monoclinic hafnia in P21/c, Ta-for-Hf substitution paired with an Al-for-Hf substitution, charge -1, spin 1/2, about C1 symmetry, nucleus: Hf with 7 O at 2.03 to 2.25 Å, 3.38 Å from the atom with the most spin
functional: PBEsol on HSE06 geometries
net spin on the atom (in its Voronoi cell): 0.008 electrons

cubic zinc-blende Al0.75Sc0.25N with 8.33% of the cations substituted by Mg and 8.33% by Si, stress-free, one quasi-random Al28Sc12Si4Mg4N48 cell
functional: DFT-PBEsol
remark: not checked against measurements
energy relative to the wurtzite phase: 103.4 meV per formula unit

bare Ru(0001), band of the symmetric C-H stretch of CH2 bonded to C and three Ru (one mode per cell) at the reacting site after the step ZnEt2 → ZnEt* + Et*, 1.0 nm² cell
functional: DFT-PBEsol
remark: not checked against measurements; the product may have lower forms
infrared intensity (per cell, field normal to the surface): 1.5 km/mol

SiO2(101) (α-cristobalite, 4.9 single silanols/nm²), reaction Y-O-H* + InMe3 → Y-O-InMe2* + CH4 (next cycle's ligand exchange; following O-H* + YCp3 → O-Y(C5H5)2* + CpH and then O-Y(C5H5)2* + H2O → O-Y(C5H5)(OH)* + CpH and then O-Y(C5H5)(OH)* + H2O → O-Y(OH)2* + CpH; the grafted Y is bonded to three O and one OH of the surface), 1.63 nm² cell
functional: rev-vdW-DF2//r²SCAN+rVV10
remark: r2SCAN+rVV10 missed its lab check on barriers; a surface group had already gained or lost an atom, unlike in the equation; the reference surface relaxed to a lower form; the starting fragment isn't quite the equation's
activation barrier (from the adsorbed state): 1.14 eV
transition-state energy (relative to the separated reactants): 0.06 eV
reverse barrier (from the adsorbed products): 1.15 eV

γ-InSe (R3m) with 6.25 % of the In atoms substituted by Zn, i.e. 1.1×10²¹ Zn per cm³, bulk layered crystal, periodic array of neutral dopants, site beside 3 Se and 1 In (in its layer's lower half, along z), at the undoped r2SCAN+rVV10 lattice, site symmetry 3m, no spin-orbit coupling
functional: r²SCAN on r²SCAN+rVV10 geometries
remark: not checked against measurements; another form is close in energy, and other methods may prefer it
spectral weight kept by the unfolded band (at the Fermi surface): 66 %
share of the band on Zn (at the Fermi surface): 5.5 %
share of the band on the replaced atom before doping (at the Fermi surface): 1.9 %

Si DB backed by three Si atoms near the Si(001)/HfSiO4 interface, 0.6 Å into the Si from interface 1, the upper (001) face of Si against HfSiO4, total charge 0, reaction: Si• + H2S → Si-SH + H
functional: r²SCAN+rVV10 + transition-state theory with a kT/h prefactor
remark: one path at one site in one model; a route with other bond changes is lower; the released atom ends up bonded, not free; an end point may not be fully relaxed; more than one step, with one saddle converged; not checked against measurements
log10 of the zero-point-corrected reverse rate per second (at 125 °C): 9.5
log10 of the zero-point-corrected reverse rate per second (at 400 °C): 11.1

a-In–Ga–Zn–O with cation ratio In:Ga:Zn = 5:1:6, In atom (bonded to 5 O; 2.23 Å from the defect) at an O vacancy holding two H (charge +2; as one H on metal and a hydroxyl; the missing O was bonded to 1 In and 2 Zn; nearest metals Zn at 1.9 Å, Zn at 2.0 Å, In at 2.2 Å, Zn at 2.7 Å and Zn at 3.1 Å)
functional: HSE06 on r²SCAN geometries
remark: such values missed their lab check, which had only other elements; a learned potential made the glass
quadrupole coupling C_Q of ¹¹⁵In: -335 MHz

bare Cu(111), N atom (bonded to 2 C and Ge; N-C 1.44 to 1.45 Å, N-Ge 1.82 Å; one of 2 alike) of intact adsorbed Ge(NMe2)4, coverage 1.14 per nm²
functional: PBEsol ΔSCF on r²SCAN+rVV10 geometries
remark: not checked against measurements; the hole is probably overscreened in this small cell
core-level N 1s binding-energy shift (relative to N bonded to 2 C and Ge in gaseous Ge(NMe2)4, after adding the adsorbate-free surface's work function): 0.57 eV

layered hexagonal (held flat) AlN with Li on 12.5% of the cation sites and Hf on 25% of the cation sites, stress-free, one quasi-random Al30Hf12Li6N48 cell
functional: DFT (LDA)
remark: not checked against measurements
lattice constant a: 3.425 Å
lattice constant c: 4.226 Å

zircon-type hafnium silicate, vanadium-for-Hf substitution, charge +1, atom: O with 1 Si at 1.66 Å, 1 V at 1.96 Å and 1 Hf at 2.37 Å, 2.0 Å from the defect
functional: HSE06 ΔSCF on r²SCAN geometries
remark: such values missed their lab check
core-level O 1s binding-energy shift (relative to the perfect crystal): 0.36 eV

rutile titanium dioxide in P42/mnm, Ni-for-Ti substitution, net spin 1 μB at charge +1 and 0 μB at charge 0
functional: DD-r²SCAN
remark: one charge is never the lowest (negative U); the spin is unsure; the same atoms are lower as another defect; depends on the cell's size; the host also self-traps holes; such values missed their lab check
vertical photoionization energy (hole release from charge +1): 1.52 eV

perovskite BaZrO3 with 2 Na substituting for Ba and 1 O vacancy per 8 formula units, lowest arrangement found, stress-free, space group Pmm2, pseudocubic axes a ≤ b ≤ c
functional: DFT (LDA)
remark: the same calculation in PBEsol on the r2SCAN+rVV10 structure missed its lab check; its symmetry isn't settled
optical permittivity along a: 4.69
optical permittivity along b: 4.74
optical permittivity along c: 4.61

cubic nickel monoaluminide in Pm-3m, I at a vacancy trap on the Ni sublattice
functional: PBEsol on rescaled r²SCAN geometries
remark: not checked against measurements; the lowest interstitial has a host atom off its site, which may take a high barrier to reach; the small cell strains the interstitial, raising its energy
log10 of the vacancies per host atom needed to trap half of the I (100 °C): -53.4
log10 of the vacancies per host atom needed to trap half of the I (400 °C): -28.8
log10 of the vacancies per host atom needed to trap half of the I (800 °C): -17.4

the reaction AlH(CH3)2* → AlH(CH3)* + CH3* on Al-terminated RuAl(100) precovered with 1.9 dmbd per nm², 1.61 nm² cell, dmbd: 2,3-dimethylbutadiene
functional: harmonic transition-state theory on optB88-vdW//rev-vdW-DF2
remark: the same calculation in rev-vdW-DF2 missed its lab check on clean surfaces' barriers
log10 of the forward rate constant in s⁻¹ (200 °C): 4.3
log10 of the forward rate constant in s⁻¹ (300 °C): 5.8
log10 of the forward rate constant in s⁻¹ (400 °C): 6.9
log10 of the reaction probability per collision from the gas (300 °C, if the layer doesn't block it): 0.0

cleavage reaction N2H4(a) → 2 NH2(a) on the CO-covered Mo(110) facet (7.1 CO per square nanometre), 1.12 nm² cell
functional: r²SCAN+rVV10//rev-vdW-DF2
remark: the same calculation in rev-vdW-DF2 missed its lab check on clean surfaces' barriers; any barrier to entering the layer is left out
energy of the transition state relative to the gas-phase reactant: -1.65 eV

(10-10) face of beta-Si3N4 carrying 4.5 NH2 sites and 4.5 NH sites per nm², gain peak (mostly the N-H stretch of weakly hydrogen-bonded NH bonded to two Si; the 3rd highest in wavenumber of 3 such) in the infrared difference spectrum (after less before, reacting groups only, field normal to the surface, 20 cm-1 line width) of the step N-H* + HfCl4 → N-HfCl3* + HCl, 1.3 nm² cell
functional: r²SCAN+rVV10
remark: such values missed their lab check in r2SCAN+rVV10; the product may have lower forms
harmonic wavenumber: 3470 cm-1

gaseous Ir(SiH2Cl)Cl4
functional: r²SCAN-D4//ωB97X-D3(BJ)
remark: the singlet is spin-contaminated, so the true gap may be twice this; a species has a lower, rearranged form; strong spin-orbit coupling is left out
energy of the singlet relative to the triplet: 19.2 kJ/mol

disilicon dinitride oxide, lattice Si atom given an initial recoil energy, sinoite structure, axes c < b < a, bonded to 3 N and 1 O, 200-atom cell at 0 K, kicked along [-1 0.3 -0.33], 23° from pointing at a bonded neighbour, on a line that passes 0.6 Å from the O atom 1.5 Å ahead, one trajectory after a recoil of 32.6 eV
functional: r²SCAN molecular dynamics
kinetic energy of the struck atom (at 37.58 fs): 1.41 eV
kinetic energy of the struck atom (at 55.86 fs): 0.72 eV
kinetic energy of the struck atom (at 82.77 fs): 0.24 eV
kinetic energy of the struck atom (at 124.73 fs): 0.11 eV
kinetic energy of the struck atom (at 185.21 fs): 0.11 eV
kinetic energy of the struck atom (at 276.43 fs): 0.23 eV

4H-SiC in P63mc, Si on C's site next to interstitial F, on the hexagonal site of C, net spin 1 μB at charge 0 and 0 μB at charge -1
functional: HISS
remark: one charge is never the lowest (negative U); such values missed their lab check
relaxation energy (charge 0, from the geometry of charge -1): 0.65 eV
Huang Rhys factor (charge 0, from the geometry of charge -1): 13
effective phonon energy (charge 0, along the 0/-1 configuration coordinate): 48 meV
relaxation energy (charge -1, from the geometry of charge 0): 0.80 eV
Huang Rhys factor (charge -1, from the geometry of charge 0): 14
effective phonon energy (charge -1, along the 0/-1 configuration coordinate): 54 meV

Ge(111), with one H on each top Ge atom, etch step (*Ge)SiF3 → *GeF + SiF2(g) (SiF2 leaving), 1.25 nm² cell
functional: HSE06-D3(BJ)//r²SCAN+rVV10 with a ωB97M-V cluster correction
remark: r2SCAN+rVV10 missed its lab check on barriers; the saddle may be that of another motion
activation barrier: 2.57 eV
reverse barrier (from the adsorbed products): 0.13 eV
overall barrier (largest rise from any state to a later one, desorption included): 2.83 eV

amorphous In2O3, O atom (bonded to 4 In; 3.06 Å from the defect) at an O vacancy holding one H (charge +1; as H on metal; the missing O was bonded to 4 In; nearest metals In at 2.0 Å, In at 2.1 Å, In at 2.2 Å, In at 2.9 Å and In at 3.5 Å)
functional: DFT (r2SCAN)
remark: not checked against measurements; a learned potential made the glass; without the cell's charged background, about 0.2 eV higher per unit of positive charge; with the core hole its sign may differ
initial-state O 1s binding-energy shift (relative to its element's mean in the defect-free film): -0.13 eV
initial-state O 1s binding-energy shift (relative to the same atom without the defect): 0.05 eV

clean (1-102)-oriented α-Al2O3 surface, O atom (bonded to H and C, and to Al of the surface; donating an H bond to O) of intact adsorbed MeOH, coverage 0.82 per nm²
functional: r²SCAN on r²SCAN+rVV10 geometries
Bader charge of O (ground state): -1.32 e
Bader charge of O (with the core hole, counting its charge): -0.79 e
adsorbate's gain of Bader electrons with the core hole (which overstates the charge transfer): 0.18

clean GaP(110), etch step (*P)2(*PH)GaCl → the surface without it + GaCl(g) (GaCl leaving; once the site has reacted with 1 HCl), 1.25 nm² cell
functional: HSE06-D3(BJ)//r²SCAN+rVV10
remark: not checked against measurements
reaction energy (to the separated products): 3.47 eV
desorption energy of the gaseous product: 1.37 eV

amorphous Ga-Zn mixed oxide with a molar Ga-to-Zn ratio of 1:1, Zn atom (bonded to 4 O; 3.30 Å from the defect) at an O vacancy (charge +2; the missing O was bonded to 2 Ga and 1 Zn; nearest metals Zn at 2.0 Å, Ga at 2.2 Å, Ga at 2.9 Å, Zn at 3.3 Å and Ga at 3.5 Å)
functional: HSE06 on r²SCAN geometries
remark: such values missed their lab check; a learned potential made the glass
quadrupole coupling C_Q of ⁶⁷Zn: 25.5 MHz

the reaction AlI* → Al* + I* on Al/Co-terminated CoAl(110) precovered with 5.5 P per nm², 0.91 nm² cell
functional: harmonic transition-state theory on optB88-vdW//rev-vdW-DF2
remark: the same calculation in rev-vdW-DF2 missed its lab check on clean surfaces' barriers
log10 of the backward rate constant in s⁻¹ (300 °C, per site at unit coverages): 9.9
log10 of the reaction probability per collision from the gas (300 °C): 0.0

Rh(PF3)* decomposition to Rh* + PF3* on Rh(111) in the presence of 6.0 preadsorbed P per nm², 1.01 nm² cell
functional: harmonic transition-state theory on optB88-vdW//rev-vdW-DF2
remark: the same calculation in rev-vdW-DF2 missed its lab check on clean surfaces' barriers; the barrier may be too high, as the path starts above the reactants' lowest state
log10 of the forward rate constant in s⁻¹ (200 °C): 3.6
log10 of the forward rate constant in s⁻¹ (300 °C): 5.1
log10 of the forward rate constant in s⁻¹ (400 °C): 6.1

Al(C2H5)2* + CuCl* -> Al(C2H5)2Cl* + Cu* on Al/Cu-terminated θ CuAl2 (101)
functional: RPBE//rev-vdW-DF2
remark: the saddle is only one stage's, and another may be higher; DFT didn't follow the whole path
activation barrier from the separately adsorbed reactants: 0.08 eV

a-In–Ga–Zn–O with cation ratio In:Ga:Zn = 1:3:6, Ga atom (bonded to 4 O; 2.88 Å from the defect) at interstitial H (charge +1; as a hydroxyl; nearest metals Zn at 2.3 Å, Zn at 2.4 Å, Ga at 2.5 Å, Zn at 2.6 Å and Ga at 2.7 Å)
functional: LAK on r²SCAN geometries
remark: such values missed their lab check; a learned potential made the glass
quadrupole coupling C_Q of ⁷¹Ga: 10.9 MHz

hydroxylated monoclinic ZrO2(-111), with 4.5 bridging OH per nm², reaction O-H* + Zr(NEt2)4 → O-Zr(NEt2)3* + HNEt2 (first ligand exchange), 1.33 nm² cell
functional: RPBE//r²SCAN+rVV10
remark: not checked against measurements
reaction energy (from the separated reactants to the separated products): -0.23 eV
reaction energy (from the separated reactants to the separated products, at the best site found): -0.21 eV
reaction energy (from the separated reactants to the adsorbed products, before desorption): 1.18 eV

Al_S in free-standing monolayer 1T-HfS2
functional: r²SCAN+rVV10
remark: a further charge may be stable
most stable charge with Fermi level in mid gap: 2 e

solid Rh(C6H8)(C5H4Me) (C6H8 has SMILES C1=CCCC=C1), molecular crystal, space group P21/c, 4 formula units per primitive cell, hypothetical packing copied from the Ir analogue
functional: rev-vdW-DF2
lowest optical phonon wavenumber at Γ: 20 cm-1

cubic boron arsenide in F-43m, iron on the boron sublattice at the As-core 30° Shockley partial dislocation, Burgers vector 1/6⟨112⟩, line along ⟨110⟩, glide plane (111), core structure: glide set, with its core atoms paired along the line, one defect per 13.5 Å of line
functional: HSE06 on r²SCAN geometries
remark: the same calculation in r2SCAN missed its lab check in Si; the core shifts or is rebuilt, so it depends on the defects' spacing; includes the potential of a charged line, which depends on the cell
binding energy to the dislocation (positive if they attract, Fermi level at mid-gap, charge -2 at the core and -1 in the bulk): 1.39 eV
binding energy to the dislocation (positive if they attract, charge -1): 1.31 eV
binding energy to the dislocation (positive if they attract, charge -2): 2.43 eV